DFT results

dangling bond on a germanium atom with two Ge and one O nearest neighbors, in the vicinity of the GeO2/Ge(001) interface, 0.9 Å into the Ge from interface 1, total charge 0, reaction: Ge• + HF → Ge-F + H by r²SCAN+rVV10 (remark: one path at one site in one model; a route with other bond changes is lower; an end point may not be fully relaxed; more than one step, with one saddle converged; not checked against measurements) → energy of the transition state relative to the neutral dangling bond alone and HF in the gas 1.23 eV
•Si≡(Ge,O,Si) dangling bond near the interface of the HfO2/SiO2/Si0.5Ge0.5(001) stack with the Si0.5Ge0.5 strained to Si, 0.4 Å into the Si0.5Ge0.5 from interface 4, the lower (001) face of Si0.5Ge0.5 against SiO2, total charge 0, reaction: among the atoms of Si• + HF, a step that breaks Hf-F and forms Si-F by HSE06 (remark: one path at one site in one model; a more direct path may be much lower; not checked against measurements) → energy of the transition state relative to the neutral dangling bond alone and HF in the gas -0.21 eV